Computed values

gaseous CH3NHCN, 10 Pa in a N2 background of 100 Pa / unimolecular rate theory on CCSD(T)//PBE0-D3(BJ) (remark: the same calculation in ωB97M-V missed its lab check on main-group rates; faster routes may be missing; the program warned about an electronic state) / log10 of the upper limit to the total single-step unimolecular decomposition rate in s⁻¹ at 100 °C -27.0 / log10 of the upper limit to the total single-step unimolecular decomposition rate in s⁻¹ at 200 °C -17.8 / log10 of the upper limit to the total single-step unimolecular decomposition rate in s⁻¹ at 300 °C -11.9 / log10 of the upper limit to the total single-step unimolecular decomposition rate in s⁻¹ at 400 °C -7.9 / temperature for an upper-limit total one-step unimolecular decomposition rate of 0.01 s⁻¹ 650 °C
gaseous CH3C(CH2)NC(CH3)NC(CH3)CH3, 10 Pa in 100 Pa of N2 / unimolecular rate theory on ωB97M(2)//PBE0-D3(BJ) (remark: the same calculation in ωB97M-V missed its lab check on main-group rates; faster routes may be missing) / log10 of the upper limit to the total single-step unimolecular decomposition rate in s⁻¹ at 100 °C -27.0 / log10 of the upper limit to the total single-step unimolecular decomposition rate in s⁻¹ at 200 °C -17.0 / log10 of the upper limit to the total single-step unimolecular decomposition rate in s⁻¹ at 300 °C -10.5 / log10 of the upper limit to the total single-step unimolecular decomposition rate in s⁻¹ at 400 °C -5.9 / temperature for an upper-limit total one-step unimolecular decomposition rate of 0.01 s⁻¹ 520 °C